Calculated properties

With MACE-MPA-0 (machine-learned potential), we obtain for GaTa (space group Cmmm) (-1.5% uniaxial strain along [010]) a strain-induced change in total energy of 0.373 meV/atom and a uniaxial stress (tension positive) of -0.409 GPa.

With PBE+D3(BJ), we obtain for monoclinic HfPtSe₄ (space group P2/m) (-2% biaxial strain in the (100) plane) a strain-induced change in total energy of 6.490 meV/atom and a mean in-plane stress (negative in compression) of -2.250 GPa.

Calculations on rhombohedral In₂PAs (space group R3m) (+2.4% biaxial strain in the (11-20) plane) with MACE-MPA-0 (machine-learned potential) yield a strain-induced change in total energy of 10.56 meV/atom and a mean in-plane stress (negative in compression) of 2.454 GPa.

With SevenNet-0 (machine-learned potential), we obtain for Mo5CrN6 (space group C2/m) (-2% biaxial strain in the (001) plane) a strain-induced change in total energy of 14.06 meV/atom and a mean in-plane stress (negative in compression) of -11.49 GPa.

With PET-OMat-S (machine-learned potential), we obtain for orthorhombic CdHgSeTe (space group Pmm2) (-3% biaxial strain in the (001) plane) a strain-induced change in total energy of 7.541 meV/atom and a mean in-plane stress (negative in compression) of -1.222 GPa.

Calculations on cubic OsSi (space group Pm3̄m) (+3% shear strain between [110] and [001]) with optB88-vdW yield a strain-induced change in total energy of 2.934 meV/atom and a σ_shear of 2.497 GPa.

With PET-OMAD-S (machine-learned potential), we obtain for AlPO₄ tridymite (space group P6₃mc) (-1.2% biaxial strain in the (0001) plane) a strain-induced change in total energy of 3.205 meV/atom and a mean in-plane stress (negative in compression) of -2.403 GPa.

With SevenNet-l3i5 (machine-learned potential), we obtain for monoclinic In₂GaAlS₅O (space group Cm) (-1.2% uniaxial strain along [010]) a strain-induced change in total energy of 0.847 meV/atom and a uniaxial stress (tension positive) of -1.145 GPa.